Q: What does DFT (PBE) give for a (100)-oriented CSi3 surface (Fmm2, #42) (slab thickness = 10.2 Å)?
A: The theoretical smallest direct gap is 0.609 eV.

Q: What does DFT (PBE) give for a (110)-oriented chalcopyrite copper aluminum sulfide surface (I-42d, #122) (slab thickness = 7.5 Å)?
A: The theoretical smallest direct gap is 1.887 eV.
Measurements on bulk CuAlS2 (I-42d) find a band gap of 3.6 eV (direct).

Q: What does DFT (LDA) give for a sheet of SnGeSe4 (C2/m) (2 layers) (remark: doubtful: the gap is so narrow that the bands may be crossed or inverted)?
A: The theoretical smallest direct gap is 0.263 eV.

Q: What does HSE06@PBE give for a (001)-oriented zirconium(IV) sulfide surface (P2_1/c, #14) (slab thickness = 9.3 Å)?
A: The theoretical smallest direct gap is 2.230 eV.